Computed values

Within transition-state theory on rev-vdW-DF2//r2SCAN+rVV10, the etch step (*N)2SiF2 + HCl(g) + NH3(g) → (*N)SiClF2 + *NH + NH3(g) (HCl breaking the Si-N back bond, with NH3 as the proton's relay; once the site has reacted with 1 HF; the site also has a dative bond to *NH2) on (0001) surface of β-Si3N4 terminated by NH2 (6.0 nm⁻²) and NH (6.0 nm⁻²) (in-plane cell area of 1.50 nm²) (remark: r2SCAN+rVV10 missed its lab check on barriers; a higher saddle may lie on the way; other bonds change too; the saddle covers only a later part of the step) is found to have a log10 of the rate constant of crossing the barrier in s⁻¹ (from the adsorbed state, 25 °C) of -34.9, a log10 of the rate constant of crossing the barrier in s⁻¹ (from the adsorbed state, 250 °C) of -15.2 and a log10 of the rate constant of crossing the barrier in s⁻¹ (from the adsorbed state, 600 °C) of -4.7. Within transition-state theory on RPBE//r2SCAN+rVV10, the etch step (*O)3Si(NH2) + HF(g) + H2O(g) → (*O)3SiF + H2O(g) + NH3(g) (HF replacing NH2, with H2O as the proton's relay) on (101) α-cristobalite SiO2 bearing 4.9 NH2 groups per nm² (in-plane cell area of 1.63 nm²) (remark: r2SCAN+rVV10 missed its lab check on barriers; the surface is metastable, as it has a lower form; this method's largest rise lies between other states) is found to have a log10 of the rate constant of crossing the barrier in s⁻¹ (from the adsorbed state, 25 °C) of -1.6, a log10 of the rate constant of crossing the barrier in s⁻¹ (from the adsorbed state, 250 °C) of 4.2 and a log10 of the rate constant of crossing the barrier in s⁻¹ (from the adsorbed state, 600 °C) of 7.2. Within transition-state theory on rev-vdW-DF2//r2SCAN+rVV10, the etch step (*O)(*Si)(*SiH)SiH + HCl(g) → (*O)(*SiH)SiHCl + *SiH (HCl breaking the Si-Si back bond; O inserted in one of its back bonds) on (2×1)-reconstructed Si(100) surface with each dimer atom capped by a single H (in-plane cell area of 1.18 nm²) (remark: r2SCAN+rVV10 missed its lab check on barriers) is found to have a log10 of the rate constant of crossing the barrier in s⁻¹ (from the adsorbed state, 25 °C) of -12.6, a log10 of the rate constant of crossing the barrier in s⁻¹ (from the adsorbed state, 250 °C) of -2.0 and a log10 of the rate constant of crossing the barrier in s⁻¹ (from the adsorbed state, 600 °C) of 3.7. The etch step (*Si)GeCl3 + Cl(g) → *Si• + GeCl4(g) (Cl• breaking the last Ge-Si back bond, from the Ge side; once the site has reacted with 2 Cl2) on Si0.5Ge0.5(100)-(2×1), with one Cl on each dimer atom (at a site where one Ge atom starts bonded to Cl at 2.17, Cl at 2.17, Cl at 2.17, Si at 2.52 Å, 1.22 nm² cell) was studied in transition-state theory on HSE06-D3(BJ)//r2SCAN+rVV10 with a ωB97M-V cluster correction (remark: r2SCAN+rVV10 missed its lab check on barriers; includes the strain of a crowded layer; one random arrangement of the alloy; semilocal DFT tends to lower or remove radicals' barriers), where its log10 of the rate constant of crossing the barrier in s⁻¹ (from the adsorbed state, 25 °C) equals 3.1 and its log10 of the rate constant of crossing the barrier in s⁻¹ (from the adsorbed state, 250 °C) equals 7.0.